Simulation summary

Compound; Symmetry; Case; Method; Yellowness (b*); CIELAB chroma C*ab; Flat-surface absorptance averaged over the solar spectrum [%]; Daylight transmittance at a film thickness of 10 nm [%]; Width of the spectral range with hyperbolic behavior [eV]; Absolute reflectance anisotropy between polarizations at 555 nm [points]
Ca2 Cu3 Si4 Zn1; P-4m2; wavelength: 555, thickness: 10; GGA-PBEsol; -3; 4; 46; 31; 0.00; 16